First-principles data

Crystal	Space group	experiment	Functional	Calculated band gap [eV]
ordered Sb2Se0.75S2.25	No. 2	-	DD-RSH-CAM with spin-orbit coupling	1.61
ZnAlAsS	No. 160	-	G0W0 with spin-orbit coupling	2.62
ZnInGeAs3	No. 8	-	QSGW	0.47
Bi2MoO6	No. 41	Bi2MoO6 (Pca21): optical gap 2.77 eV (indirect-gap Tauc analysis, UV-Vis DRS Tauc plot)	HSE	3.52
Be8Cd7ZnSn16P32	P-4	-	r²SCANh	1.72
Ag8Os(BC2N2)(BC4N4)7(CN)N	No. 1	-	HSE	2.42
BiTa3O9	No. 62	-	HSE	4.13
V15P64S	No. 5	-	HSE	0.60
Cu16Cd7BeSi8S32	Cm	-	HSE	2.42
Zn15FeHf16O48	No. 1	-	HSE	3.11
Rb3MnBr5	No. 140	-	r²SCAN	3.87
Sr2CuF6	No. 64	-	r²SCAN+rVV10	2.57